First-principles data

PBE gives CsCl-type ErZn (uniaxial strain ε = +2% along [110]) a mean density of states in a window of roughly ±0.2 eV centred on EF of 8.001 states/eV per atom, a mean Fermi velocity ⟨vF⟩ of 0.468 10⁵ m/s, a spin polarization ratio near the Fermi energy of -92.23 % and a maximum spin magnetic moment on a single atom of 2.403 Bohr magnetons.
PBE gives Ca₂Pd₂Ge in Fdd2, no. 43 (+1% isotropic strain within the (100) plane) a mean density of states in a window of roughly ±0.2 eV centred on EF of 0.344 states/eV per atom.
r2SCAN+rVV10 gives ZrTi₂N₃ in Immm, no. 71 (+1% isotropic strain within the (001) plane) a mean density of states in a window of roughly ±0.2 eV centred on EF of 0.419 states/eV per atom.
WC gives Au₂In₃Sn in R3m, no. 160 a mean density of states in a window of roughly ±0.2 eV centred on EF of 0.358 states/eV per atom.